Computed values

rhombohedral NdOF [R-3m]; HSEsol; largest on-site spin moment: 2.887 μB
Heusler FeCo2Ge; DFT (r2SCAN); largest on-site spin moment: 3.103 μB
GdVO4 (100) surface [I4_1/amd], d_slab = 7.2 Å; HSE12s; largest on-site spin moment: 6.948 μB
Ba2AgSi, (11-20) film, about 9 Å thick (on the ordered crystal's own axes), with Cu for the outermost Ag; hybrid DFT (HSE06); largest on-site spin moment: 0.039 μB